Q: What does r2SCAN+rVV10 give for Rh2IrPt4Cu2 in I4mm?
A: The mean absorption of a small sphere in water from 700 to 1350 nm is 1.8 μm² per μm³ and the mean absorption of a small sphere in water from 400 to 700 nm is 10.6 μm² per μm³.